CoNi4Si10 (I4/m), +4.5% shear strain between [001] and [100]
functional: r2SCAN
average DOS within approximately ±0.4 eV of the Fermi level: 0.206 states/eV per atom
energy relative to the unstrained structure: 9.705 meV atom⁻¹
shear stress σ_s: 5.345 GPa